{"compound": "an O vacancy in amorphous InGaZnO4 (cooled at 270 K/ps)", "system": "mean over samples", "method": "DFT-r2SCAN", "remark": "a learned potential made the glass; not checked against measurements", "long-range migration barrier from the deepest site (charge +2) [eV]": 1.40}